{"compound": "Ti2IBrCl2", "space_group": "Pmn21", "method": "r2SCAN+U+rVV10 shifted to the HSE06 gap", "calculated onset above band gap [eV]": 0.12, "onset of direct absorption at 10 per μm [eV]": 4.95, "direct absorption at 589 nm [per μm]": 0.00, "efficiency of an ideal solar cell 0.5 μm thick by direct absorption [%]": 7.2}
{"compound": "VFeSb", "space_group": "F-43m", "method": "HSE", "calculated band gap [eV]": 0.00}
{"compound": "Sr2CuIn8", "space_group": "P4/mmm", "method": "r²SCAN", "elastic constant (C11) [GPa]": 69.7, "elastic constant (C12) [GPa]": 29.6, "elastic constant (C13) [GPa]": 29.8, "elastic constant (C33) [GPa]": 67.9, "elastic constant (C44) [GPa]": 18.0, "elastic constant (C66) [GPa]": 26.3}
{"compound": "TiNi6Cu", "space_group": "P4/mmm", "method": "r²SCAN", "interband ε2 (3 eV)": 16, "interband ε2 (5 eV)": 7.2}